With DFT-PBE, we obtain for Rh5Co2Zn5C3 (Pmma) a unit cell dimension a of 11.20 Å, a lattice constant b of 2.759 Å and a c-axis length of 11.57 Å.
With DFT-PBEsol, we obtain for rhombohedral MgHgS₂ (R3m) (under biaxial strain of -1.2% in the (0001) plane) a calculated direct gap Eg,dir of 0.687 eV.
Calculations on HfZr3O8 (P-42m) with TASK yield a calculated direct gap Eg,dir of 5.442 eV.
Calculations on tetragonal Ta₂Cu (P4/mmm) with PW91 yield an atomic volume of 18.0 Å3/atom.
With DFT (LDA), we obtain for monoclinic TaNb₃Si₃Ge (Pm) a N(E) within ~0.2 eV of EF of 0.406 states/eV per atom.
Calculations on trigonal GeV₂C₂Sn (P3m1) with MACE-MPA-0 (machine-learned potential) yield a formation energy of 0.33 eV/atom.
With rev-vdW-DF2, we obtain for Hf5S3Se7 (Cm) a formation energy of -1.54 eV/atom.
Calculations on rhombohedral LiBiTi₂O₆ (R3) (under biaxial strain of -1% in the (0001) plane) with SevenNet-0 (machine-learned potential) yield an atomic volume of 11.6 Å3/atom.